Computed values

1. dipotassium monoxide (K2O) in R-3m: the study of doping limits (r2SCAN+rVV10, against HSE06's band edges) n-type doping limit below the conduction band minimum -0.80 eV
2. MgCd4Te5 in I-4m2: the study of doping limits (r2SCAN+rVV10, against HSE06's band edges) n-type doping limit below the conduction band minimum -0.13 eV, E_F − E_V at the p-type doping limit -0.02 eV